Simulation summary

* Ag1 As2 Pd1 Sr1 (P4/nmm, tetragonal): vdW-DF (remark: doubtful: it includes the strain energy of another functional's geometry) ΔEf -0.59 eV atom⁻¹
* NbVMo2 (Fm-3m): PET-MAD-S 1.6 (machine-learned potential) ΔEf -0.06 eV atom⁻¹
* InAlSe3 (Cmc21): rev-vdW-DF2 ΔEf -0.68 eV atom⁻¹
* Y6AlSb2 (P-62m): DFT-PBEsol ΔEf -0.66 eV atom⁻¹